compound; symmetry; case; method; remark; result; expt.
RbBH4 (rubidium borohydride); #137; (001) facet; r2SCAN; -; surface energy σ 0.1 J/m²; -
InMo6O6; P-31m; -; r2SCAN; -; average volume per atom 15 Å^3/atom; -
Ag4CoS3; P21/c; -; r2SCAN+rVV10; -; average volume per atom 17 Å^3/atom; -
Ca2Fe3O7; P21; -; r2SCAN; -; "volumetric mass density 3.88 g/cm3; E_hull (compound itself excluded from the hull) 63 meV per atom; energy of cohesion 5.32 eV per atom"; -
SnAg2Te3; #71; -; r2SCAN+rVV10; -; average volume per atom 26 Å^3/atom; -
FeGe; P4/mmm; -; r2SCAN; -; E_form 0.3 eV per atom; -
WO2; Pbcn; element: W; PBEsol+U+V; -; "mean Hubbard parameter U from linear-response calculations 4.12 eV; metal–ligand Hubbard ⟨V⟩ (LR) 1.04 eV; d-projected weight at the valence-band maximum (VBM) within PBEsol+U+V 60 %"; -
FeRhAl2; I4/mmm; -; r2SCAN; -; average volume per atom 13 Å^3/atom; -
Pd2NpSb; #62; -; r2SCAN+rVV10; the magnetic order is undecided; net magnetization 1.0 μB per atom; -
ZnP4; P21/c; -; r2SCAN; the crystal is unstable; decomposition energy for Zn(s) release 0.74 eV per Zn atom; -
SnAlIn; #129; -; r2SCAN; -; average volume per atom 26 Å^3/atom; -
HfFeNiO5; #36; -; r2SCAN+U; -; "maximum on-site magnetic moment 3.85 Bohr magnetons; μ_0M_s 0.00 T; energy of the lowest non-ferromagnetic order relative to the ferromagnetic state -31 meV per magnetic atom"; -
RuHfNa3O6; #167; -; HSE06; -; calculated direct band gap 2.60 eV; -
C3O6Cl2; #167; -; r2SCAN; -; net magnetization 0.0 μB per atom; -
WGa3N5; #29; -; r2SCAN; -; net magnetization 0.0 μB per atom; -
SnIrZr2; #14; -; r2SCAN; -; E_form -0.7 eV per atom; -
orthorhombic rhenium dioxide; -; -; r2SCAN+rVV10; -; net magnetization 0.0 μB per atom; -
Pd5Te; C2/m; -; r2SCAN; -; net magnetization 0.0 μB per atom; -
Li3Be2PO4F4; #82; -; r2SCAN; -; E_form -3.0 eV per atom; -
TbMgPb; I4/mmm; -; r2SCAN; -; "volumetric mass density 8.20 g/cm3; E_hull (compound itself excluded from the hull) -88 meV per atom; DOS at the Fermi level 0.32 per eV per atom"; -
Al2CaSe4; #166; -; r2SCAN; -; bulk modulus K 25 GPa; -
SiO2 (silica); #87; -; HSE06; -; calculated bandgap energy 8.5 eV; SiO2 (quartz, P3121): band gap = 9.0 eV (approximate)
Ti2NbSn; P42/mmc; -; r2SCAN; -; E_form -0.3 eV per atom; -
Au3V2P3; #12; -; r2SCAN+rVV10; -; "volumetric mass density 10.82 g/cm3; E_hull (compound itself excluded from the hull) 74 meV per atom; energy of cohesion 4.42 eV per atom; DOS at the Fermi level 0.24 per eV per atom"; -